Computed values

crystal, symmetry, case, functional, remark, result
Zr2Pt2Te2SSe5, Pm, -, MS0, -, density of electronic states g(E) within roughly 0.4 eV on either side of the Fermi level 0.149 states/eV per atom
Pt2La3Ge4(010) surface, C2/m, film thickness 4.3 Å, r2SCAN+D3(BJ)-ATM, -, work function 3.91 eV
W3SnS4Se4, Pm, -, GFN1-xTB (tight binding), -, density of electronic states g(E) within roughly 0.4 eV on either side of the Fermi level 0.271 states/eV per atom
Ir3Ti4, P6_3/m, -, r²SCAN, -, density of electronic states g(E) within roughly 0.4 eV on either side of the Fermi level 0.599 states/eV per atom
RbHgF2Br, P21/m, "(110) surface, 7.8 Å film", GGA-PBEsol, -, IP 6.76 eV
InPtF6, P-1, "neutral vacant fluorine site (Va_F) (site 1 of 3), 32-atom simulation cell", r2SCAN+D3(BJ), "doubtful: the average over energy may be far from the value at the Fermi level itself, and can even change the other way", density of electronic states g(E) within roughly 0.4 eV on either side of the Fermi level 0.245 states/eV per atom
BiNiSe(001) surface, P2_13, film thickness 9.2 Å, HISS, -, calculated Eg 0.00 eV
MnNb2Ta2, I4/mmm, "substitutional scandium on the tantalum site (Sc_Ta), substituted fraction x = 1/10", r²SCAN, -, cell parameter a 3.174 angstrom; length of lattice vector c 16.41 angstrom; mean dopant–neighbour distance over the 14 closest atoms 2.985 angstrom; relative change in mean atomic volume 0.638 %
NbNi2Te2Se, P21/m, -, r2SCAN+D3(BJ), -, formation energy per atom -0.47 eV atom⁻¹
In2GaAs2Sb, P-3m1, -, r²SCAN, -, bulk modulus B 66 GPa
Bi3Ca3As2PSeS2, P1, -, AM05, doubtful: it includes the strain energy of another functional's geometry, formation energy per atom -0.93 eV atom⁻¹
Al10Ni2ScHf, I4/mmm, -, HSE, -, density of electronic states g(E) within roughly 0.4 eV on either side of the Fermi level 0.261 states/eV per atom
Ga3Co2Ti3, P-62m, -, LDA, doubtful: it includes the strain energy of another functional's geometry, formation energy per atom -0.56 eV atom⁻¹
AgScSe2, P-3m1, -, LDA, -, calculated maximum bandgap in the neighbourhood of the Fermi energy 0.489 eV; calculated electronic gap between occupied and empty levels 0.489 eV
Al6InSb7, R3m, -, HSE, -, calculated maximum bandgap in the neighbourhood of the Fermi energy 1.484 eV; calculated electronic gap between occupied and empty levels 1.484 eV
Sn2Au2Pd, C2/c, -, HSE, -, calculated Eg 0.00 eV
Ni2PdPtFe2(110) surface, P4/mmm, film thickness 7.4 Å, r²SCAN, -, density of electronic states g(E) within roughly 0.2 eV on either side of the Fermi level 0.942 states/eV per atom; spin polarization around the Fermi energy -60.63 %; max. atomic spin moment ms 3.351 Bohr magnetons
NbSe5, Cmcm, "ultrathin sheet, 2L", BEEF-vdW, doubtful, work function 4.54 eV
AuAsTe(001) surface, C2/m, film thickness 6.6 Å, mTASK, -, CBM depth below vacuum 3.71 eV
Rh2Ti, -, "(010) surface slab, thickness ≈ 8 Å", vdW-DF3-opt2, -, density of electronic states g(E) within roughly 0.2 eV on either side of the Fermi level 0.813 states/eV per atom
Pt2La2Ge3, P2_1/m, "substitutional calcium on the lanthanum site (Ca_La) (9-fold site), substituted fraction x = 1/8", rev-vdW-DF2, doubtful: it includes the strain energy of another functional's geometry, substitution energy 0.85 eV
WNb8(110) surface, I4/mmm, film thickness 20.8 Å, r²SCAN, -, mean nearest-neighbour (NN) spacing 2.798 angstrom; separation of the film's two opposite outermost atomic planes 18.45 angstrom; shortest interatomic distance 2.738 angstrom
AuV2(001) surface, C2/m, film thickness 11.8 Å, r²SCAN, -, mean nearest-neighbour (NN) spacing 2.547 angstrom; separation of the film's two opposite outermost atomic planes 10.53 angstrom; shortest interatomic distance 2.467 angstrom
MnAsS4, -, "substitutional germanium on the arsenic site (Ge_As) in a sheet, substituted fraction x = 1/6", BEEF-vdW, -, work function 5.91 eV
NiPd3Pt4Sn4, Cm, -, GGA-PBEsol, -, atomic volume 16.7 Å3/atom
Ba2GaSe, Cmcm, "(001) surface, 9.0 Å film", GGA-PBEsol, -, work function 2.24 eV
SnMnTl2Cl6, R-3, -, HSE, not the ground state, calculated maximum bandgap in the neighbourhood of the Fermi energy 3.074 eV; calculated electronic gap between occupied and empty levels 3.074 eV; max. atomic spin moment ms 4.548 Bohr magnetons
Ti2C(11-20) surface, P-3m1, film thickness 9.1 Å, rev-vdW-DF2, -, density of electronic states g(E) within roughly 0.2 eV on either side of the Fermi level 1.023 states/eV per atom
Ti3MgC, Pm-3m, "substitutional indium on the magnesium site (In_Mg), substituted fraction x = 1/8", HSE, -, density of electronic states g(E) within roughly 0.4 eV on either side of the Fermi level 0.425 states/eV per atom
W7TaAs8, Cm, -, SevenNet-l3i5 (machine-learned potential), -, S-wave velocity of the polycrystalline material 1.852 km/s; elastic Debye temperature θD 243.4 K
Fe4Ni5, I4/mmm, "(100) surface, 11.3 Å film", HISS, -, calculated Eg 0.00 eV
AlB2N3, Pm, -, r²SCAN, -, calculated maximum bandgap in the neighbourhood of the Fermi energy 3.840 eV; calculated electronic gap between occupied and empty levels 3.840 eV